Simulation summary

Within r²SCAN, Ca7Sn2GeN2 (space group Cmmm) is found to have an E_form of -0.93 eV atom⁻¹.

The Mössbauer hyperfine parameters of 151Eu in Bi₃Eu₄ (space group I4̄3d, No. 220) was studied in r2SCAN+rVV10, where its Eu IS vs. EuF₃ equals -9.1 mm/s, its europium nuclear quadrupole coupling e²Qq equals -4.37 mm/s and its electric field gradient Vzz at Eu equals -3.47 ×10²¹ V/m².

CeCsS₂F (space group P2₁/m, No. 11) was studied in r2SCAN+rVV10, where its m*h,∥c equals 2.2 m_0 and its hole effective mass along [010] equals 3.1 m_0.

Within r2SCAN+rVV10, FeLaCsS₃ (space group P2₁/m, No. 11) is found to have an effective mass of electrons of 30.00 m_0.